Computed values

| Compound | Space group | Case | Functional | Remark | Result |
|---|---|---|---|---|---|
| oxygen-deficient ferroelectric o-phase ZrO<sub>2</sub> (Pca2_1), uncompensated, O-site vacancy fraction 1.56% | - | (111) orientation, -2% equibiaxial strain, Zr<sub>32</sub>O<sub>63</sub> simulation cell, homogeneous P reversal via Pbcm, O traversing the metal-ion planes | PBEsol | the same calculation in r2SCAN+rVV10 missed its lab check; real films switch at far lower fields | forward intrinsic coercive field (maximum-slope estimate from the switching path) 13.2 MV/cm; ideal coercive field from the steepest point of the switching energy profile, backward 13.8 MV/cm |
| hydroxylated α-cristobalite SiO<sub>2</sub>(101) (single silanols, 4.9 OH/nm²) | - | O atom (in C6H13O3V; bonded to C and V) of the adsorbed product of the step O-VO(OiPr)2* + H → O-VO(OiPr)(OCMe2)* + H2 (earlier: VO(OiPr)3 binds at O-H and loses OiPr as iPrOH), adsorbed at an areal density of 0.61/nm² | r2SCAN on r2SCAN+rVV10 geometries | the product may have lower forms | ground-state Bader charge of O -1.17 e |
| clean C54 TiSi<sub>2</sub>(001) surface | - | surface Si atom (bonded to Si and 4 Ti, and to Ta of the adsorbate; level with the adsorbate-free surface's top heavy atom) beside intact adsorbed Ta(NtBu)(NEt2)3, adsorbed at an areal density of 0.64/nm² | r2SCAN on r2SCAN+rVV10 geometries | the thin slab distorts; the surface is metastable, as it has a lower form; partly dissociated, with a bond stretched by over 18%; at best metastable, as a reacted form is lower; a bond of the surface opens | ground-state Bader charge of Si -0.74 e; Q<sub>Bader</sub> of Si (final state, incl. core-hole charge) -1.21 e |
| the second transition state in the aqueous cleavage of the Si-N bond of Si(CH3)(OH)2-NHSiH3 (a cluster model of SiCN) by HF2⁻ with NH4⁺ | - | 3 further explicit waters, etchant at 1 mol/L, its parts already together, associative path; at this point: H transfer | ωB97M-V/SMD//B3LYP-D4 | - | Si-N Wiberg bond order (bond to the leaving group) 0.62; IAO charge on the central Si atom 1.77 e; net atomic charge of the leaving N from IAO population analysis -1.08 e |
| interstitial oxygen in amorphous indium gallium zinc oxide (In:Ga:Zn = 3:2:1) | - | at a site where it rests at charge 0 as a peroxide ion, with O bonded to Ga at 1.89 Å, Ga at 2.06 Å, and O bonded to Ga at 2.08 Å, In at 2.15 Å, In at 2.34 Å | r2SCAN | a learned potential made the glass; not checked against measurements, and a related check on crystals missed; a single hole may be bound too weakly; one site in one model | effective U of the defect -0.30 eV |
| C (carbon) | Fd-3m | Li<sub>C</sub>, charge -1, spin 1, about Cs symmetry, nucleus: C with 4 C at 1.53 to 1.55 Å, 4.48 Å from the atom with the most spin, mean of 2 alike | r2SCAN on HSE06 geometries | - | spin density integrated over the atom's Voronoi cell 0.020 electrons |
| tin-containing [1-10] symmetric tilt boundary Σ11(332) in bcc molybdenum | - | substitutional (Mo replaced), solute loading 1.07 atoms per nm² | LAK + Landauer transport | the same calculation in r2SCAN missed its lab check on pure metals' clean boundaries; may not be converged | ΔRA relative to the clean boundary 0.006 fΩ m²; specific resistance 0.963 fΩ m²; mean probability of electron backscattering at the interface 52.7 %; Landauer conductance per unit area 0.5472 ×10¹⁵ S/m² |
| amorphous In-Ga-Zn oxide (In:Ga:Zn = 2:3:1) | - | O atom (bonded to 1 In and 2 Zn; 3.65 Å from the defect) at interstitial H (charge -1; as a hydroxyl; nearest metals Zn at 2.4 Å, Ga at 2.6 Å, In at 2.7 Å, In at 2.8 Å and Ga at 3.0 Å) | HSE06 on r2SCAN geometries | such values missed their lab check; a learned potential made the glass; it may ionize in a larger cell; metals trap two of the electrons, and in HSE06 such forms are almost never as stable as charge +1 | ¹⁷O QCC (C_Q) 4.00 MHz |